DFT-LDA gives the (11-20) surface of Hg2STe (space group P3m1) (8.8 Å film) an electron affinity of 4.7 eV.